DFT-r2SCAN gives Th3Ti2N6 (I4/mmm) a density of 9.51 g/cm³, an energy above competing phases of 60 meV/atom, a cohesive energy of 6.90 eV/atom and a states at Fermi level of 0.28 per eV per atom.

DFT-r2SCAN gives BaGaSbO (Pmn2_1) a density of 5.47 g/cm³, an energy above competing phases of -61 meV/atom and a cohesive energy of 4.23 eV/atom.

r²SCAN+rVV10 gives Cs2Sn2O3 (Pm-3m) (spin polarization neglected) a density of 5.11 g/cm³ and a cohesive energy of 4.03 eV/atom. When Cs2Sn2O3 (orthorhombic, Pnma) is measured, the density is 4.84 g/cm³.

DFT-r2SCAN predicts that Th3ScPb3Bi (Pm-3m) has a density of 9.93 g/cm³, an energy above competing phases of 86 meV/atom, a cohesive energy of 4.58 eV/atom and a states at Fermi level of 0.33 per eV per atom.

r²SCAN+rVV10 gives Ca3GeSe4 (Pmn2_1) a density of 4.12 g/cm³, an energy above competing phases of 16 meV/atom and a cohesive energy of 4.49 eV/atom.

DFT-r2SCAN predicts that Na2TaH5 (R-3m) has a density of 4.85 g/cm³, an energy above competing phases of 46 meV/atom, a cohesive energy of 2.92 eV/atom and a states at Fermi level of 0.13 per eV per atom.

r²SCAN+rVV10 gives YCuSe2 (P3m1) a density of 5.66 g/cm³, an energy above competing phases of 14 meV/atom and a cohesive energy of 4.89 eV/atom. When YCuSe2 (trigonal, P-3) is measured, the density is 5.57 g/cm³ (X-ray).

DFT-r2SCAN predicts that RaPdHg (P-62m) has a density of 10.30 g/cm³, an energy above competing phases of 50 meV/atom, a cohesive energy of 2.52 eV/atom and a states at Fermi level of 0.37 per eV per atom.

r²SCAN+rVV10 gives scandium monoxide (ScO) (Fm-3m) a density of 4.65 g/cm³, an energy above competing phases of 76 meV/atom, a cohesive energy of 6.72 eV/atom and a states at Fermi level of 0.45 per eV per atom.

DFT-r2SCAN predicts that SrHg2Sn2 (C2/m) has a density of 8.50 g/cm³, an energy above competing phases of -7 meV/atom, a cohesive energy of 2.25 eV/atom and a states at Fermi level of 0.20 per eV per atom.

DFT-r2SCAN gives RbTaO2(OH)2 (Pnma) a density of 6.12 g/cm³, an energy above competing phases of 4 meV/atom and a cohesive energy of 5.27 eV/atom.

DFT-r2SCAN predicts that defect pyrochlore TlTaO3 has a density of 9.50 g/cm³, an energy above competing phases of -56 meV/atom and a cohesive energy of 6.19 eV/atom.

r²SCAN+rVV10 predicts that lithium gallium hydride (LiGaH4) (Cmcm) has a density of 2.15 g/cm³, an energy above competing phases of 10 meV/atom and a cohesive energy of 2.49 eV/atom.

DFT-r2SCAN predicts that sodium bismuthate (NaBiO3) (Fd-3m) has a density of 6.01 g/cm³, an energy above competing phases of 70 meV/atom and a cohesive energy of 3.58 eV/atom. In experiments on NaBiO3 (R-3), the density is 6.5 g/cm³ (given as relative density).

DFT-r2SCAN gives calcium thiocyanate (Ca(SCN)2) (C2/m) a density of 2.02 g/cm³, an energy above competing phases of 238 meV/atom and a cohesive energy of 5.15 eV/atom.

vdW-DF3-opt2 predicts that aluminum oxychloride (AlOCl) (Pmmn) has a density of 2.93 g/cm³ and an energy above competing phases of 4 meV/atom. As measured, AlOCl (Pmmn) has a density of 2.6 g/cm³ (powder, X-ray density, X-ray diffraction).

DFT-r2SCAN gives NaBeP (P4/nmm) a density of 2.22 g/cm³, an energy above competing phases of 25 meV/atom and a cohesive energy of 3.32 eV/atom.

DFT-r2SCAN gives PaRuSn (F-43m) a density of 10.66 g/cm³, an energy above competing phases of 187 meV/atom, a cohesive energy of 5.70 eV/atom and a states at Fermi level of 1.71 per eV per atom.

DFT-r2SCAN predicts that TiCu2P (Cmcm) has a density of 6.73 g/cm³, an energy above competing phases of 28 meV/atom, a cohesive energy of 4.59 eV/atom and a states at Fermi level of 0.55 per eV per atom.

r²SCAN+rVV10 predicts that cesium hexafluorobromate (CsBrF6) (R-3) has a density of 3.99 g/cm³, an energy above competing phases of -76 meV/atom and a cohesive energy of 2.59 eV/atom.

DFT-r2SCAN predicts that CsAl3 (I-4m2) has a density of 3.17 g/cm³, an energy above competing phases of 11 meV/atom and a cohesive energy of 2.87 eV/atom.

DFT-r2SCAN predicts that SrLaBS4 (P2_1/m) has a density of 3.92 g/cm³ and a cohesive energy of 5.19 eV/atom.

DFT-PBEsol gives ThPtSi3 (I4mm) a density of 9.70 g/cm³ and a states at Fermi level of 0.32 per eV per atom.

DFT-r2SCAN gives NaSbBr2F2 (P-1) a density of 4.17 g/cm³, an energy above competing phases of 7 meV/atom and a cohesive energy of 3.21 eV/atom.

DFT-r2SCAN predicts that YNbCo2Ge4 (Immm) has a density of 7.64 g/cm³, an energy above competing phases of 52 meV/atom, a cohesive energy of 4.89 eV/atom and a states at Fermi level of 0.43 per eV per atom.

r²SCAN+rVV10 predicts that Tl2PbBi2O6 (P-3) has a density of 8.57 g/cm³, an energy above competing phases of 86 meV/atom and a cohesive energy of 3.77 eV/atom.

r²SCAN+rVV10 predicts that ScGe2As3S (P3m1) has a density of 4.57 g/cm³, a cohesive energy of 4.07 eV/atom and a states at Fermi level of 0.13 per eV per atom.

r²SCAN+D4 gives bismuth selenobromide (BiSeBr) (Pnma) a density of 6.71 g/cm³ and an energy above competing phases of -20 meV/atom. Experimentally, BiSeBr (Pnma) has a density of 6.94 g/cm³ (298 K, X-ray).

DFT-r2SCAN gives Li9NS3 (Pm-3m) a density of 1.74 g/cm³, an energy above competing phases of 6 meV/atom and a cohesive energy of 3.32 eV/atom.

optB86b-vdW predicts that Zr2HIBr5 (Cm) has a density of 4.65 g/cm³ and an energy above competing phases of 25 meV/atom.

DFT-r2SCAN gives Ba2ZrPoO6 (Fm-3m) a density of 6.95 g/cm³ and a cohesive energy of 5.65 eV/atom.

rev-vdW-DF2 predicts that TlPb3Se3F (P3m1) has a density of 8.13 g/cm³.